First-principles data

r2SCAN with a full core hole run on low-density non-crystalline InGaZnO4 (mass density 5.24 g/cm³), hydroxyl's O at interstitial H (charge +1) (remark: such values missed their lab check; a learned potential made the glass; some sites aren't minima in HSE06; some sites include a lasting rearrangement of the glass) finished: O K-edge XANES centroid over 528–548 eV, mean of the 3 sites coordinated to 1 Ga and 1 Zn, with 1 eV broadening and energies calibrated to the measured ZnO peak = 539.38 eV, O K-edge XANES centroid over 528–548 eV, mean of the 3 sites coordinated to 2 In and 1 Zn, with 1 eV broadening and energies calibrated to the measured ZnO peak = 539.10 eV, O K-edge XANES centroid over 528–548 eV, mean of the 3 sites coordinated to 1 In and 1 Ga, with 1 eV broadening and energies calibrated to the measured ZnO peak = 539.59 eV, O K-edge XANES centroid over 528–548 eV, mean of the 3 sites coordinated to 1 In and 2 Zn, with 1 eV broadening and energies calibrated to the measured ZnO peak = 539.21 eV, O K-edge onset shift relative to the same atom without the defect, averaged over 16 sites = 1.98 eV, chemical shift of the O K absorption edge onset relative to the same atom with no defect (bottom of the range over 16 sites) = 1.29 eV